| Formula | Symmetry | Case | Functional | Remark | ¹¹⁵In isotropic hyperfine constant [MHz] | b(¹¹⁵In) (A∥ = a + 2b) [MHz] |
|---|---|---|---|---|---|---|
| bixbyite In2O3 | Ia-3 | N on O's site next to N on O's site, charge +3, spin 1/2, about C1 symmetry, nucleus: In with 5 O at 2.09 to 2.20 Å and 1 N at 2.45 Å, 3.25 Å from the atom with the most spin | PBEsol on HSE06 geometries | the isotropic part lacks core polarization | 283 | 18.5 |
| InGaZnO4 | P2/m, No. 10 | N at the O position (N(O)), Ga and Zn ordered in rows, charge +1, spin 1, on the O site with 2 Ga and 2 Zn at a mean 1.99 Å, about Cs symmetry, nucleus: In with 6 O at 2.14 to 2.21 Å, 4.59 Å from the atom with the most spin, mean of 2 alike | HSE | this charge is never the stable one; the isotropic part lacks core polarization | -12.2 | 0.60 |